{"formula": "free-standing (100) slab of polar orthorhombic (Pca21) ZrO2 with 8 cation layers", "case": "polar axis along c, 2 O per surface replaced by 2 F each, per 26 Å² cell", "xc": "one-shot HSE06 on r2SCAN+rVV10 orbitals and geometries", "remark": "this method missed its lab check; the k-mesh can miss a band edge", "IP (bulk VBM, average of both sides) [eV]": 10.13}
{"formula": "freestanding Hf0.5Zr0.5O2 membrane with (101) faces and 8 cation layers, derived from the monoclinic P21/c polymorph", "case": "layered order with Hf and Zr each on every other plane, no surface passivation", "xc": "r2SCAN+rVV10", "remark": "not checked against measurements; the k-mesh can miss a band edge", "VBM depth below the mean vacuum level of the two faces [eV]": 6.36, "average electron affinity (EA) of the top and bottom surfaces [eV]": 1.73, "calculated energy band gap (counting any surface states) [eV]": 4.62}
{"formula": "vacuum-separated HfO2 (001) slab containing 6 cation planes and constructed from the tetragonal structure (space group P42/nmc)", "case": "indices w.r.t. 3.6×3.6×5.2 Å cell, 2×1 in-plane repeat, clean", "xc": "r2SCAN+rVV10", "remark": "the same calculation in HSE06 missed its lab check; it may have no barrier to the lower form; only metastable; the k-mesh can miss a band edge", "IP (bulk VBM, average of both sides) [eV]": 8.30}